## the first transition state in the aqueous cleavage of the Si-O bond of Si(CH3)2(OH)-OSiH3 (a cluster model of a low-k organosilicate) by OH⁻, 3 further explicit waters, etchant at 1 mol/L, associative path; at this point: Si-O forms
ωB97M-V/SMD//B3LYP-D4 results
Si–O(leaving group) Wiberg bond index: 0.62
central Si atomic charge (IAO): 1.69 e
IAO charge on the leaving O: -1.03 e
Si-O Wiberg bond order (forming bond): 0.17

## hydroxylated α-cristobalite SiO2(101) with 4.9 single silanols per nm², after adsorption of 0.6 HF per nm², cell area 1.63 nm²
r²SCAN+rVV10 results
⟨q_Bader⟩ before modification, surface Si sites taking up 1 added F: 3.35 e
post-modification mean Bader charge of surface Si bound to 1 added F: 3.37 e
mean d(Si–O) of intact back bonds, pre-modification, surface Si receiving 1 added F: 1.617 angstrom
mean d(Si–O) of intact back bonds, post-modification, surface Si with 1 added F: 1.604 angstrom

## silver (space group Fm-3m), Nb substituting for Ag at the (111) coherent twin boundary
r²SCAN results
remark: this method missed its lab check
change in fault energy per 1% of sites, estimated for a dilute random solid solution: 1.4 mJ/m²

## aqueous cleavage of the Si-C bond of Si(OH)3-CH2SiH3 (a cluster model of SiC or SiCO) by two HF, associative reaction path, 1 M etchant as a preformed complex, 3 added explicit waters
r²SCAN-D4/SMD//B3LYP-D4 results
remark: this method missed its lab check
largest free energy barrier at 25 °C measured from the reactants or any preceding minimum: 147.3 kJ/mol
log10 of the reaction rate per bond in 1/s from the Eyring equation at 25 °C with the preassociated etchant complex at 1 M: -13.0

## the transition state of the gas-phase silylation Cu(P(CH3)3)(acac) + SiH4 → Cu(P(CH3)3)(SiH3) + Hacac, singlet path; Hacac: acetylacetone (enol), acac: acetylacetonate
ωB97X-D3(BJ) results
distance between the Cu and O atoms of the bond being broken: 1.98 angstrom
Mayer bond index of the breaking Cu···O bond: 0.46
distance between the H and Si atoms of the bond being broken: 1.89 angstrom
Mayer bond index of the breaking H···Si bond: 0.33
d(Cu–Si) of the forming bond: 2.35 angstrom
Mayer's bond order for the nascent copper-silicon bond: 0.66

## diamond (space group Fd-3m) doped with 0.781 at.% substitutional nitrogen on carbon sites (1.4×10²¹ atoms/cm³), ordered doping, neutral 3m-symmetry centers, lattice parameters constrained to undoped r2SCAN values, excluding spin-orbit coupling
TASK on r²SCAN geometries results
remark: not checked against measurements
calculated majority-spin in-gap impurity band centroid above the valence band edge: 2.18 eV
calculated in-gap impurity band minimum above the VBM (majority spin): 1.90 eV
calculated upper edge of the majority-spin impurity band in the gap, measured from the valence band maximum: 2.35 eV
majority-spin in-gap impurity band (IB) filling factor: 100 %
dopant (N) contribution to the spin-majority defect band in the gap: 26 %
degree of localisation of the majority-spin in-gap impurity band on the atoms neighbouring N: 46 %

## amorphous indium gallium zinc oxide with an atomic ratio of In:Ga:Zn = 10:1:1, Zn atom (bonded to 4 O; 3.79 Å from the defect) at an O vacancy (charge 0; the missing O was bonded to 2 In and 1 Ga; nearest metals In at 1.7 Å, In at 1.8 Å, Ga at 2.2 Å, In at 3.6 Å and Zn at 3.8 Å)
LAK on r²SCAN geometries results
remark: such values missed their lab check; a learned potential made the glass; it may ionize in a larger cell
⁶⁷Zn NMR quadrupolar coupling parameter C_Q: 31.1 MHz

## zinc-blende GaAs (space group F-43m), Be on Ga's site, charge -1, no free-carrier scattering, 1e20 defects/cm³
PBEsol (partly with r²SCAN force constants) + T-matrix and Boltzmann transport results
remark: the same calculation in r2SCAN missed its lab check on dopants that give free carriers; the defect's scattering is probably a little low
κ_L (300 K, defect IFC perturbation only): 33.1 W/(m·K)

## dissociative ionization of gaseous GaCl(NH3) into Ga(NH3) + Cl⁺ + 2 e⁻ by electron impact
PBE0-D3(BJ)//ωB97X-D3(BJ) results
remark: not checked against measurements
E_th (thermochemical, 0 K): 17.71 eV

## TaN–monoclinic HfO2–TaN junction with all three layers (001)-oriented, N atom (bonded to 6 Ta at 2.18 to 2.45 Å; 4.2 Å into the electrode from the electrode's outer plane) in a stack
r²SCAN ΔSCF results
remark: atoms' shifts narrowly missed their lab check; one small model of the interface; the stack has a lower, rebuilt form
N 1s CEBE (zero at E_F, scale calibrated to one measured line): 397.76 eV
XPS binding-energy shift of N 1s referenced to the average line in the electrode's interior: 0.05 eV

## gas-phase dissociation HfCp2Br2 → HfCp2Br + Br
PBE0-D3(BJ)//ωB97X-D3(BJ) results
remark: not checked against measurements
bond dissociation energy at 0 K: 3.93 eV

## 4H-SiC(0001) with bilayer steps and an adsorbed H layer, reaction SiH2(g) + H* → SiH3* (insertion in a surface bond) at a surface C atom at a step's edge, surface supercell of 2.62 nm²
transition-state theory on HSE06-D3(BJ)//r²SCAN+rVV10 results
remark: not checked against measurements; a barrierless path may exist
common logarithm of the rate constant in s⁻¹ for the adsorbed reactant to cross the barrier at 1100 °C: 9.6

## gas-phase reaction Al(tBu)Cl2 → AlCl2 + tBu
ωB97M(2)//PBE0-D3(BJ) results
remark: not checked against measurements
bond-breaking enthalpy at 298 K: 301.0 kJ/mol

## ferroelectric orthorhombic hafnium oxide, Gd(Hf)
r²SCAN with HSE06 band edges + a polaron self-interaction correction results
remark: a charge may not be stable; the host's gap may be too narrow; the carriers probably lie mostly on the host's atoms; this method missed its lab check; 4f levels left out
trap level E_t − E_v (−1/0): 0.80 eV
trap depth E_c − E_t (−1/0): 5.29 eV

## coherent epitaxial film of AlAs on the (001) surface of GaAs, As atom (bonded to 4 Al at 2.46 Å; 2.1 Å into the AlAs from the interface) in a stack
r²SCAN ΔSCF on HSE06 geometries results
remark: atoms' shifts narrowly missed their lab check; one small model of the interface; includes this model's interface dipole
E_B − ⟨E_B⟩ for As 3d (average taken inside the GaAs): -0.11 eV

## gas-phase oxidative-addition pathway from RhCl(CO)2 + SiH2Cl2 to RhH(SiHCl2)Cl(CO)2
ωB97X-D3(BJ) results
Rh partial charge in the first reactant (Hirshfeld scheme): 0.27 e
R_Si–H (reacting bond in reactant 2): 1.47 angstrom
BO_Mayer(Si–H) of the reacting bond in reactant 2: 0.94
Hirshfeld charge on Si in the second reactant: 0.35 e

## the gas-phase dissociative electron attachment e⁻ + Ru(allyl)2(CO) → Ru(allyl)(CO)⁻ + allyl
ωB97M-V//ωB97X-D3(BJ) results
remark: not checked against measurements; a ground state's spin is unsure
E_th (thermochemical, 0 K): 1.95 eV

## Pca2₁ ZrO2 with 3.12% Nb on cation sites and 1.56% N on anion sites, unstressed, one Zr31NbO63N SQS, +P to −P along the lowest unconstrained path located, 32 f.u. switched
r²SCAN results
remark: not checked against measurements; its saddle is one of uniform reversal
ferroelectric switching barrier: 37.5 meV per formula unit

## diamond cubic silicon (space group Fd-3m), C(Si)–F(i) center, +1 charge state, slightly distorted from Cs to C1 symmetry
PBEsol at r²SCAN's lattice results
mean F–Si distance over 2 neighbors of the defect F atom in a 64-site cell with one k-point: 1.780 angstrom
mean C–Si distance over 2 neighbors of the defect C atom in a 64-site cell with one k-point: 1.966 angstrom

## amorphous gallium-zinc oxide (1:2 Ga:Zn), O atom (bonded to 1 Ga and 3 Zn at 1.84 to 2.10 Å), melt-quench model no. 1, without defects
r²SCAN with semicore states results
remark: such values missed their lab check; a learned potential made the glass
¹⁷O quadrupole coupling C_Q (eQV_zz/h): -2.01 MHz

## hexagonal gallium nitride, As(Ga), defects of charge +2 at 1×10²⁰ cm⁻³, 300 K, single-mode relaxation time approximation, no scattering by free electrons or holes
r²SCAN + T-matrix and Boltzmann transport results
remark: this method missed its lab check on dopants that give free carriers; the defect's scattering is probably a little low
ν at 50% cumulative κ_L: 2.5 THz
mean free path below which phonons carry 50% of the heat: 660 nm

## aluminum (space group Fm-3m), free-standing (100) nanofilm (thickness 0.4 nm), thickness of 2 atomic planes
r²SCAN results
relaxed interlayer distance between layers 1 and 2 from the top: 2.048 angstrom

## fcc Cu(511) with a flat, clean surface, primitive surface cell
PBEsol + Boltzmann transport results
remark: the same calculation in r2SCAN missed its lab check
1 - p (0 for a specular surface): 0.501
dρ/d(1/t) per surface in the thick-film limit, averaged over transport directions: 6.03 μΩ cm nm
dρ/d(1/t) per surface in the thick-film limit, J ∥ [01-1]: 4.05 μΩ cm nm
dρ/d(1/t) per surface in the thick-film limit, J ∥ [2-5-5]: 8.00 μΩ cm nm
non-specularity 1 − p of electron scattering, unrelaxed geometry (0 if specular): 0.513
thickness-normalized surface resistivity contribution, Δρ·t per surface, thick film, hypothetical perfectly diffuse surface: 12.03 μΩ cm nm

## sulfur-containing [1-10] symmetric tilt boundary Σ11(332) in bcc molybdenum, areal solute density 1.07 atoms/nm²
r²SCAN results
remark: this method missed its lab check
segregation energy at the most stable site, relative to the most stable site in bulk Mo (negative = bound): -2.26 eV